## Cs11InNb4Te4S12 (P1)
r2SCAN+rVV10 results
volume: 37.7 Å^3/atom

## triclinic CaGd₁₅Ti₁₅SiO₄₈ (P1)
r2SCAN+U results
compression modulus: 185 GPa

## cubic Sn(SO₄)₂ (Pa3̄), carriers: electrons
HSE06 with spin-orbit coupling where it matters, over all directions results
effective mass of electrons: 0.38 m_0

## orthorhombic MgHf₂N₃ (Immm), (001) slab
DFT-r2SCAN results
surface energy γ: 1.52 J m-2

## trigonal Ta₄C₃As₂ (P3̄m1), (0001) slab
DFT-r2SCAN results
surface energy γ: 0.04 J m-2

## hexagonal Y₃Sc₂Sn₃ (P6₃/mcm)
DFT-r2SCAN results
remark: the magnetic order is undecided
net magnetization: 0.09 μB/atom

## LaBiHfO6 (P312), (0001) surface, on: anion
DFT-r2SCAN results
adsorption energy of atomic hydrogen on a surface anion: -1.28 eV

## monoclinic TaW₃B₄ (Pm)
DFT-PBEsol results
volume: 10.5 Å^3/atom

## tetragonal Ti₄PdZnGa₁₀ (P4/mmm), (101) slab
RPBE results
non-dissociative H₂ adsorption energy with the RPBE functional: -0.23 eV

## CuCo3Si4O10Cl3 (Cm)
r2SCAN+U+rVV10 results
formation energy per atom: -2.13 eV per atom

## monoclinic Hf₃NiPdPtAlSnSb (Cm)
DFT-HSE06 results
computed band-gap energy: 0.75 eV

## In3AsSe2 (P3m1)
DFT-HSE06 results
computed minimum direct band gap: 0.57 eV
computed band gap with SOC: 0.52 eV

## orthorhombic Ba₂CdHfO₅ (Pmma)
DFT-HSE06 results
computed band-gap energy: 2.30 eV

## orthorhombic Cs₂C₂O₄ (Pbam)
DFT-HSE06 results
computed band-gap energy: 4.86 eV

## Pt2Te3S (P63mc)
r2SCAN+rVV10 results
formation energy per atom: -0.35 eV per atom

## orthorhombic NaZr₈In₄Al₂N₄ (Pmm2)
DFT-PBEsol results
compression modulus: 66 GPa

## orthorhombic Li₂CaTiO₄ (Pmn2₁)
DFT-r2SCAN results
formation energy per atom: -2.93 eV per atom

## trigonal Al₂WO₆ (P3̄1m), (112̄1) slab
DFT-r2SCAN results
surface energy γ: 1.66 J m-2

## tetragonal ordered MgSe₀.₅S₀.₅ (P4̄m2), (112) slab
DFT-r2SCAN results
surface energy γ: 0.59 J m-2

## cubic ZrOSe (P2₁3), N substitutional on O
the study of a defect (r2SCAN, against HSE06's band edges) results
defect formation energy (DFE) with E_F at the center of the band gap, under defect-favoring growth conditions: 0.50 eV

## rhombohedral Ga₃₁SbAs₈P₂₄ (R3m), (011̄2) slab
DFT-r2SCAN results
surface energy γ: 0.73 J m-2

## orthorhombic BaSrAl₂Ge₂N₆ (Pmc2₁)
DFT-HSE06 results
net magnetization: 0.00 μB/atom

## monoclinic MgScZrN₃ (C2/m)
DFT-r2SCAN results
density ρ: 4.90 g/cm^3
formation energy ΔE_cp relative to the most competing phases: 6 meV atom⁻¹
cohesive energy: 6.09 eV per atom

## trigonal Sc₂Ge₃Br₁₂ (P3̄)
r2SCAN+rVV10 results
density ρ: 4.14 g/cm^3
formation energy ΔE_cp relative to the most competing phases: 33 meV atom⁻¹
cohesive energy: 3.44 eV per atom